Simulation summary

| Crystal | Case | Theory | Remark | NQCC C_Q for ¹⁷O [MHz] | Asymmetry parameter η of the electric field gradient tensor |
|---|---|---|---|---|---|
| amorphous InGaZnO4 of low density (5.53 g/cm³) | O atom (bonded to 1 In, 1 Ga and 1 Zn at 1.83 to 2.13 Å), defect-free, quenched sample 5 | DFT-r2SCAN | such values missed their lab check; a learned potential made the glass | 5.13 | 0.76 |